Computed values

Compound & Space group & Case & Theory & Remark & Result \\
\hline
bare Rh(111) surface & - & C atom (bonded to 2 F, and to 2 Rh of the surface) of intact adsorbed CF2, surface coverage 1.01 nm⁻² & r²SCAN on r²SCAN+rVV10 geometries & - & Bader charge of C (ground state) 1.02 e; Bader charge of C (with the core hole, counting its charge) 0.33 e; adsorbate's gain of Bader electrons with the core hole (which overstates the charge transfer) 1.10 \\
bare Mo(110) surface & - & C atom (in C2H5; bonded to 2 H and C, and to 3 Mo of the surface) of reacted AlEt3 (split into C4H10Al (on Mo) and C2H5 (on Mo)), surface coverage 0.89 nm⁻² & r²SCAN on r²SCAN+rVV10 geometries & other products may be lower & Bader charge of C (ground state) -0.50 e; Bader charge of C (with the core hole, counting its charge) -1.23 e; adsorbate's gain of Bader electrons with the core hole (which overstates the charge transfer) 0.72 \\
a-Al2O3 with OH coverage of 7.2 nm⁻² & - & C atom (in C3H9Si; bonded to 3 H and Si; one of 3 alike) of the adsorbed product of the step O-H* + SiMe3(NMe2) → O-SiMe3* + HNMe2, surface coverage 0.90 nm⁻² & r²SCAN on r²SCAN+rVV10 geometries & one small patch, and a learned potential made the glass; the surface is metastable, as it has a lower form; the product may have lower forms & Bader charge of C (ground state) -0.61 e; Bader charge of C (with the core hole, counting its charge) -1.35 e; adsorbate's gain of Bader electrons with the core hole (which overstates the charge transfer) 0.07 \\
bare Ru(0001) surface & - & C atom (bonded to 3 H and N; one of 2 alike) of intact adsorbed 1,3-dimethylimidazol-2-ylidene, surface coverage 0.99 nm⁻² & r²SCAN on r²SCAN+rVV10 geometries & - & Bader charge of C (ground state) 0.32 e; Bader charge of C (with the core hole, counting its charge) -0.79 e; adsorbate's gain of Bader electrons with the core hole (which overstates the charge transfer) 0.65 \\
bare CoSi2(111), ending in a Si-Co-Si trilayer & - & C atom (bonded to H and 2 C, and to Si and Co of the surface; one of 6 alike) of intact adsorbed benzene, coverage 0.91 per nm² & r²SCAN on r²SCAN+rVV10 geometries & - & Bader charge of C (ground state) -0.39 e; Bader charge of C (with the core hole, counting its charge) -1.22 e; adsorbate's gain of Bader electrons with the core hole (which overstates the charge transfer) 0.87 \\
low-cristobalite SiO2 (101) facet terminated by single silanols at 4.9/nm² & - & C atom (in C7H10HfN; bonded to 2 H, N and Hf) of the adsorbed product of the step O-Hf(C5H5)(NMe2)2* → O-Hf(C5H5)(NMeCH2)* + HNMe2 (earlier: HfCp(NMe2)3 binds at O-H and loses NMe2 as HNMe2), surface coverage 0.61 nm⁻² & r²SCAN on r²SCAN+rVV10 geometries & the product may have lower forms & Bader charge of C (ground state) 0.00 e; Bader charge of C (with the core hole, counting its charge) -0.85 e; adsorbate's gain of Bader electrons with the core hole (which overstates the charge transfer) 0.13 \\
β-Si3N4 (10-10) surface without adsorbates & - & C atom (in CH3Al; bonded to 3 H and Al) of reacted AlMe2Cl (split into CH3Al (on N), CH3 (on Si) and Cl (on Si)), surface coverage 0.76 nm⁻² & r²SCAN on r²SCAN+rVV10 geometries & other products may be lower & Bader charge of C (ground state) -0.81 e; Bader charge of C (with the core hole, counting its charge) -1.39 e; adsorbate's gain of Bader electrons with the core hole (which overstates the charge transfer) 0.17 \\
NH2/H-terminated Si(100)-(2×1) (one of each per dimer, all NH2 on the same side of the dimer row) & - & C atom (bonded to H, 2 C and Mg; one of 7 alike) of intact adsorbed MgCp2, surface coverage 0.85 nm⁻² & r²SCAN on r²SCAN+rVV10 geometries & partly dissociated, with a bond stretched by over 18% & Bader charge of C (ground state) -0.15 e; Bader charge of C (with the core hole, counting its charge) -1.28 e; adsorbate's gain of Bader electrons with the core hole (which overstates the charge transfer) 0.10; range of the initial-state C 1s shifts over the like atoms (highest less lowest) 0.30 eV \\
pristine GaAs(110) & - & C atom (bonded to H, N and C; one of 2 alike) of intact adsorbed pyridine, surface coverage 0.74 nm⁻² & r²SCAN on r²SCAN+rVV10 geometries & - & Bader charge of C (ground state) 0.52 e \\
monoclinic HfO2 & P21/c & C on O's site next to a vacancy of O, charge -2, on the O site with 4 Hf at 2.14 to 2.25 Å, atom: C with 4 Hf at 2.08 to 2.15 Å and 1 O at 2.63 Å, part of the defect & DFT-r2SCAN & - & Bader charge of C (ground state) -1.88 e \\
amorphous InGaZnO4 with 6.9 OH per nm² & - & C atom (in CH3Al; bonded to 3 H and Al) of the adsorbed product of the step O-H* + O-AlMe2* → (O)2AlMe* + CH4 (earlier: AlMe3 monomer binds at O-H and loses Me as CH4), coverage 0.86 per nm² & r²SCAN on r²SCAN+rVV10 geometries & one small patch, and a learned potential made the glass; the surface is metastable, as it has a lower form; the product may have lower forms & Bader charge of C (ground state) -0.79 e; Bader charge of C (with the core hole, counting its charge) -1.36 e; adsorbate's gain of Bader electrons with the core hole (which overstates the charge transfer) 0.14 \\
gaseous bis(tert-butylimido)bis(dimethylamido)molybdenum (Mo(NtBu)2(NMe2)2) & - & C atom (bonded to 3 H and N; one of 4 alike), free molecule & r²SCAN on r²SCAN+rVV10 geometries & - & Bader charge of C (ground state) 0.39 e; Bader charge of C (with the core hole, counting its charge) -0.74 e \\
4H-SiC & P63mc & P on Si's site next to interstitial H, 4H polytype, charge 0, on the Si site with 4 C at 1.89 to 1.90 Å, atom: C with 1 P at 1.84 Å and 3 Si at 1.89 to 1.92 Å, 1.8 Å from the defect & DFT-r2SCAN & - & Bader charge of C (ground state) -2.44 e; change in the Bader charge of C (from the perfect crystal) 0.29 e \\
pristine TiN(100) & - & C atom (bonded to H, 2 C and Pt) of intact adsorbed Pt(MeCp)Me3, surface coverage 0.86 nm⁻² & r²SCAN on r²SCAN+rVV10 geometries & partly dissociated, with a bond stretched by over 18% & Bader charge of C (ground state) -0.12 e; Bader charge of C (with the core hole, counting its charge) -1.09 e; adsorbate's gain of Bader electrons with the core hole (which overstates the charge transfer) 0.54 \\
bare RuAl(110) & - & C atom (bonded to 3 H and Al; one of 2 alike) of intact adsorbed AlHMe2, coverage 1.00 per nm² & r²SCAN on r²SCAN+rVV10 geometries & partly dissociated, with a bond stretched by over 18%; at best metastable, as a reacted form is lower & Bader charge of C (ground state) -0.73 e; Bader charge of C (with the core hole, counting its charge) -1.35 e; adsorbate's gain of Bader electrons with the core hole (which overstates the charge transfer) 0.36 \\
Co & P6_3/mmc & cleavage through a sheet of interstitial C in the (0001) plane, 4.78 C atoms/nm² (1 per 4 primitive in-plane cells), charge-neutral supercell, cleavage plane between atomic layers 1.98 Å apart, C in the crystal prior to cleavage & DFT-PBEsol & - & Bader charge of C -0.88 e; shortest C-Co distance 1.832 Å; magnetic moment of C 0.07 μB; expansion normal to the sheet 0.21 Å \\
hydroxylated monoclinic ZrO2(-111), with 4.5 bridging OH per nm² & - & C atom (in C3H7Cl2Si; bonded to 2 H, C and Si) of reacted Si(nPr)Cl3 (split into C3H7Cl2Si (on O and Zr) and Cl (on Zr)), coverage 0.75 per nm² & r²SCAN on r²SCAN+rVV10 geometries & other products may be lower & Bader charge of C (ground state) -0.65 e; Bader charge of C (with the core hole, counting its charge) -1.34 e; adsorbate's gain of Bader electrons with the core hole (which overstates the charge transfer) 0.16 \\
gaseous (ethyldimethylamine)trihydridoaluminium (AlH3(NEtMe2)) & - & C atom (bonded to 3 H and N; one of 2 alike), free molecule & r²SCAN on r²SCAN+rVV10 geometries & - & Bader charge of C (ground state) 0.32 e; Bader charge of C (with the core hole, counting its charge) -0.81 e \\
bare (100)-oriented germanium surface with asymmetric dimers in a primitive (2×2) pattern & - & C atom (in C2H5; bonded to 2 H and C, and to Ge of the surface) of reacted ZnEt2 (split into C2H5Zn (on Ge) and C2H5 (on Ge)), surface coverage 0.78 nm⁻² & r²SCAN on r²SCAN+rVV10 geometries & other products may be lower & Bader charge of C (ground state) -0.30 e; Bader charge of C (with the core hole, counting its charge) -1.19 e; adsorbate's gain of Bader electrons with the core hole (which overstates the charge transfer) 0.43 \\
gaseous triethylarsine (AsEt3) & - & C atom (bonded to 2 H, C and As; one of 3 alike), free molecule & r²SCAN on r²SCAN+rVV10 geometries & - & Bader charge of C (ground state) -0.25 e; Bader charge of C (with the core hole, counting its charge) -1.14 e \\
(2×2)-O_fcc/Ir(111) at θ_O = 0.25 & - & C atom (in CH3Al; bonded to 3 H and Al) of reacted AlHMe2 (split into CH3Al (on Ir and O), H (on Ir) and CH3 (on O)), surface coverage 0.98 nm⁻² & r²SCAN on r²SCAN+rVV10 geometries & other products may be lower & Bader charge of C (ground state) -0.72 e; Bader charge of C (with the core hole, counting its charge) -1.35 e; adsorbate's gain of Bader electrons with the core hole (which overstates the charge transfer) 0.34 \\
bare (010) surface of NiSi (space group Pnma, b < a and b < c) & - & C atom (bonded to H and 2 O, and to Si of the surface) of intact adsorbed HCOOH, surface coverage 0.89 nm⁻² & r²SCAN on r²SCAN+rVV10 geometries & the thin slab distorts; the surface is metastable, as it has a lower form & Bader charge of C (ground state) 0.46 e; Bader charge of C (with the core hole, counting its charge) -0.23 e; adsorbate's gain of Bader electrons with the core hole (which overstates the charge transfer) 0.50 \\
gaseous toluene & - & C atom (bonded to H and 2 C; the 2nd highest in binding energy of 3 such), free molecule & r²SCAN on r²SCAN+rVV10 geometries & - & Bader charge of C (ground state) -0.02 e; Bader charge of C (with the core hole, counting its charge) -1.25 e \\
bare W(110) & - & C atom (bonded to 3 H and C; one of 2 alike) of intact adsorbed tricarbonyl(2,3-dimethylbutadiene)ruthenium, coverage 0.88 per nm² & r²SCAN on r²SCAN+rVV10 geometries & at best metastable, as a reacted form is lower & Bader charge of C (ground state) 0.02 e \\